First-principles data

Calculations on p-type carriers in trigonal SrSiTeO6 in P312 with HSE06 + spin-orbit coupling (remark: The holes are so heavy that they may hop rather than move in bands, which the calculation assumes) yield a thermopower at 300 K for a doping level of 1e+18 cm⁻³ of 839 μV K⁻¹, a thermopower at 300 K for a doping level of 1e+19 cm⁻³ of 641 μV K⁻¹, a thermopower at 300 K for a doping level of 1e+20 cm⁻³ of 443 μV K⁻¹ and a thermopower at 300 K for a doping level of 1e+21 cm⁻³ of 245 μV K⁻¹.

Calculations on tetragonal TaNb2O6 (tantalum niobium oxide) in P42/mnm with DFT-r2SCAN yield a density of states at the Fermi level with spin-orbit coupling of 0.24 per eV per atom and an E_coh (SOC) of 6.95 eV atom⁻¹.

With DFT-r2SCAN, we obtain for Ca2ZrO4 in Pbam (at 300 K) a v_median of heat carriers along the axis of smallest κ of 2.8 km/s and a median phonon lifetime (heat-carrying modes, minimum-κ direction) of 9.9 ps.

Calculations on rhombohedral MgZnTe2 (magnesium zinc telluride) in R3m with r²SCAN+rVV10 yield a mean Mg on-site force constant of 90 N/m, a mean Zn on-site force constant of 75 N/m and a mean Te on-site force constant of 108 N/m.